Calculated properties

Task: estimate the r2SCAN meta-GGA result for a nearest-neighbor Hf_Si–C_O pair in α-quartz SiO₂ (remark: C_O–Hf_Si(-1) has rearranged away from the named sites).
Answer: trap level E_t − E_v (1−/0) 3.23 eV